## iron cobalt magnesium carbide Fe3Co3Mg2C2 [P4mm, no. 99]
PET-OMat-S (machine-learned potential) results
bulk modulus: 154 GPa

## NiCu2 intermetallic [Fm-3m, no. 225]
MACE-MPA-0 (machine-learned potential) results
bulk modulus: 98 GPa

## sodium zinc tin oxide Na2ZnSnO4 [C2221, no. 20]
MACE-MPA-0+D3(BJ) (machine-learned potential) results
bulk modulus: 53 GPa

## HfPtS4 [P2/m]
DFT-LDA results
bulk modulus: 49 GPa

## ruthenium cobalt silicide RuCoSi2 [P4/mmm, no. 123]
GGA-PBEsol results
bulk modulus: 256 GPa

## rock-salt indium nitride
GGA-PBEsol results
bulk modulus: 180 GPa
measured: bulk modulus = 163 GPa (rock-salt, high-pressure phase, zero-pressure value, energy-dispersive XRD)

## ScGe2NbO6 [Amm2, no. 38]
GGA-PBE results
bulk modulus: 79 GPa

## copper chromium hafnium selenide CuCrHfSe4 [P2/m, no. 10]
PET-OMat-S (machine-learned potential) results
bulk modulus: 54 GPa

## ordered WSe1.25Te0.75 [Cm, no. 8]
SevenNet-0+D3(BJ) (machine-learned potential) results
bulk modulus: 57 GPa

## MoN [P63mc]
SevenNet-l3i5 (machine-learned potential) results
bulk modulus: 252 GPa
measured: MoN (δ, hexagonal): bulk modulus = 345 GPa

## Fe2Pt3AuNi2 intermetallic [Pmm2, no. 25]
EAM (force field) results
bulk modulus: 196 GPa

## molybdenum titanium nitride MoTiN2 [P4/mmm, no. 123]
MACE-MPA-0 (machine-learned potential) results
bulk modulus: 280 GPa

## LaPd2Al3 [P6/mmm]
MACE-MPA-0 (machine-learned potential) results
bulk modulus: 92 GPa

## zirconium palladium sulfide ZrPdS4 [P2/m, no. 10]
vdW-DF-C09 results
bulk modulus: 49 GPa

## LiAlS2 [P3m1]
GGA-PBEsol results
bulk modulus: 43 GPa

## ordered HgSe0.5Te0.5 [P-4m2, no. 115]
Stillinger-Weber (force field) results
bulk modulus: 46 GPa

## copper zinc tin oxide Cu2ZnSnO4 [P-3m1, no. 164]
MACE-MPA-0 (machine-learned potential) results
bulk modulus: 114 GPa

## Zn2SeTe [P3m1]
GGA-PBEsol results
bulk modulus: 63 GPa

## MgTe [Fm-3m]
CHGNet 0.3.0+D3(BJ) (machine-learned potential) results
bulk modulus: 62 GPa

## Zn6Se5Te [P3m1, no. 156]
PET-OMat-S (machine-learned potential) results
bulk modulus: 53 GPa

## MoZrCrN3 [P3m1]
MACE-MPA-0 (machine-learned potential) results
remark: not the ground state
bulk modulus: 221 GPa

## yttrium magnesium bismuth antimonide YMgBiSb [P4/nmm, no. 129]
PET-OMat-S (machine-learned potential) results
bulk modulus: 45 GPa

## tantalum tungsten nitride Ta5WN6 [Pmm2, no. 25]
PET-OMAD-S (machine-learned potential) results
bulk modulus: 326 GPa

## CdPb3SSe3 [R3m, no. 160]
GGA-PBE results
bulk modulus: 52 GPa

## Zr3Ge3N8 [Imm2, no. 44]
PET-OMat-S+D3(BJ) (machine-learned potential) results
bulk modulus: 177 GPa

## Hg2SSe [P3m1]
PET-OMat-S+D3(BJ) (machine-learned potential) results
bulk modulus: 51 GPa

## ordered KCl0.75Br0.25 [R-3m, no. 166]
PET-MAD-S 1.6 (machine-learned potential) results
bulk modulus: 18 GPa

## lanthanum lutetium tantalum oxide La2LuTaO7 [Cmmm, no. 65]
MACE-MPA-0 (machine-learned potential) results
bulk modulus: 136 GPa

## BiLa2F2Cl [P4mm, no. 99]
PET-MAD-S 1.6 (machine-learned potential) results
remark: doubtful: the cell is unstable against strain in DFT
bulk modulus: 71 GPa

## tantalum nickel silicide TaNiSi [F-43m, no. 216]
GGA-PBEsol results
bulk modulus: 203 GPa

## tetragonal thallium monoselenide
PET-OMat-S (machine-learned potential) results
bulk modulus: 20 GPa
measured: bulk modulus = 26.8 GPa (TlSe type (TlSe I), polycrystal, 298 K, high-pressure X-ray diffraction)

## C15 Pt2Ca
r²SCAN results
bulk modulus: 148 GPa